Calculated properties

formula, space group, system, functional, calculated band gap [eV]
Sc3AuGa3Ge2, P-62m, -, HSE, 0.00
Ta2Se3, P21/m, +0.75% biaxial strain in the (100) plane, HSE, 0.00